Simulation summary

Compound; Space group; System; Method; Remark; Result
bcc Mo; -; substitutional Ce atom (Ce_Mo), on 1 of 32 sublattice sites; WC; doubtful; near-Fermi-level density of states (DOS, window half-width ≈ 0.4 eV) 0.682 states/eV per atom
tetragonal BiLa14Mg; P4/mmm; neutral La monovacancy (V_La) (site 4 of 5), 32 atoms per supercell; LDA; -; near-Fermi-level density of states (DOS, window half-width ≈ 0.4 eV) 1.398 states/eV per atom
orthorhombic NiB; Cmcm; Sb dopant on a Ni site (Sb_Ni), on 1 of 12 sublattice sites; r²SCAN+SOC; -; near-Fermi-level density of states (DOS, window half-width ≈ 0.4 eV) 0.432 states/eV per atom
Ba6Cu3AlGa20; C222; -; r²SCAN; doubtful; near-Fermi-level density of states (DOS, window half-width ≈ 0.4 eV) 0.332 states/eV per atom
cubic TiScSrBaO6; F-43m; -; HSE06; -; "near-Fermi-level density of states (DOS, window half-width ≈ 0.4 eV) 0.454 states/eV per atom; polycrystalline shear modulus in the Voigt-Reuss-Hill approximation 87.13 GPa; E_Hill 220.5 GPa; maximum zone-centre phonon frequency ω_max of the modelled cell 773.1 cm⁻¹; Voigt-Reuss-Hill Poisson ratio ν_VRH 0.266; isotropic aggregate V_P 7.228 km/s"
hexagonal Ni3Ru3Mo2; P-6m2; Pt dopant on a Ru site (Pt_Ru), on 1 of 9 sublattice sites; MS0; -; near-Fermi-level density of states (DOS, window half-width ≈ 0.4 eV) 0.786 states/eV per atom
Mg6CuGaO8; P4/mmm; neutral Ga-on-Mg antisite (site 2 of 3), 32-atom cell; PBEsol; -; near-Fermi-level density of states (DOS, window half-width ≈ 0.4 eV) 0.079 states/eV per atom
tetragonal Ni3RuLa2Si4; P-4m2; Cu dopant on a Ni site (Cu_Ni) (4-fold site), x_Cu = 8.33%; HISS; -; near-Fermi-level density of states (DOS, window half-width ≈ 0.4 eV) 0.323 states/eV per atom
orthorhombic In4AgPd3Ba2; C222; neutral Pd monovacancy (V_Pd) (4-fold site), 30 atoms per supercell; r²SCAN; -; near-Fermi-level density of states (DOS, window half-width ≈ 0.4 eV) 0.585 states/eV per atom
Ag2CuSbSe4; I-42m; -; r²SCAN+D4+SOC; -; near-Fermi-level density of states (DOS, window half-width ≈ 0.4 eV) 0.277 states/eV per atom
trigonal Co2FeHf3; P-3m1; neutral Co monovacancy (V_Co) (site 3 of 3), 36 atoms per supercell; PBEsol; -; "near-Fermi-level density of states (DOS, window half-width ≈ 0.4 eV) 0.740 states/eV per atom; spin polarization near E_F 16.92 %; net spin magnetic moment per cell 8.792 μB; maximum local spin moment 0.775 μB"
Ag4AuSnBiSb; I212121; -; PBEsol; -; near-Fermi-level density of states (DOS, window half-width ≈ 0.4 eV) 0.347 states/eV per atom